{"compound": "Pr2MgNi2", "space_group": "P4/mbm", "system": "(201) surface", "method": "PET-MAD, on structures that it relaxed and DFT didn't", "remark": "on (201), next to Mg, Ni and Pr", "machine-learned force field (MLFF) energy of side-by-side N2 dissociation products at MLFF-optimized geometries [eV]": -3.49}
{"compound": "tetragonal ThRhSbP(101) surface", "space_group": "P4/nmm, #129", "method": "PET-MAD, on structures that it relaxed and DFT didn't", "remark": "on (101), nearest to Sb and Th", "machine-learned force field (MLFF) energy of side-by-side N2 dissociation products at MLFF-optimized geometries [eV]": 0.08}